First-principles data

Crystal; Case; Method; Remark; Adsorbate-induced VL shift vs. the surface before adsorption [eV]
bare Si(111), with adatoms and rest atoms (2×2); reacted H2S (split into SH (on Si) and H (on Si)), coverage 0.65 × 10¹⁴ cm⁻²; r²SCAN on r²SCAN+rVV10 geometries; "the real surface's full reconstruction is left out; other products may be lower"; -0.04
amorphous HfO2 with 6.7 OH groups/nm²; intact adsorbed MeSO3H, coverage 0.84 × 10¹⁴ cm⁻²; r²SCAN on r²SCAN+rVV10 geometries; "one small patch, and a learned potential made the glass; at best metastable, as a reacted form is lower"; 0.60
bare (10-10) face of GaN; reacted AlEt3 (split into C2H5Al (on Ga and N) and 2 × C2H5 (on Ga)), coverage 1.01 × 10¹⁴ cm⁻²; r²SCAN on r²SCAN+rVV10 geometries; other products may be lower; -0.54
fully dehydroxylated α-quartz SiO2(0001) face with surface siloxane bridges; adsorbed product of the step Hf(NEtMe)4 → Hf(NEtMe)3* + NEtMe*, coverage 0.70 × 10¹⁴ cm⁻²; r²SCAN on r²SCAN+rVV10 geometries; the product may have lower forms; -0.82
pristine (10-10)-oriented slab of wurtzite-phase ZnO; adsorbed product of the step WF6 → WF5* + F*, coverage 0.75 × 10¹⁴ cm⁻²; r²SCAN on r²SCAN+rVV10 geometries; the product may have lower forms; 0.61
hydroxylated monoclinic ZrO2 (-111) facet with 4.5 μ-OH groups per nm²; intact adsorbed AsH3, coverage 0.75 × 10¹⁴ cm⁻²; r²SCAN on r²SCAN+rVV10 geometries; -; -0.20
hydroxylated α-Al2O3(0001) (15.3 bridging OH/nm²); adsorbed product of the step O-AlMe2* + H2O2 → O-AlMe(OMe)* + H2O (earlier: AlMe3 monomer binds at O-H and loses Me as CH4), coverage 0.73 × 10¹⁴ cm⁻²; r²SCAN on r²SCAN+rVV10 geometries; the product may have lower forms; 0.50
adsorbate-free In2O3(111) in the bixbyite structure; reacted H2O2 (split into HO2 (on In) and H (on O)), coverage 0.56 × 10¹⁴ cm⁻²; r²SCAN on r²SCAN+rVV10 geometries; other products may be lower; -0.35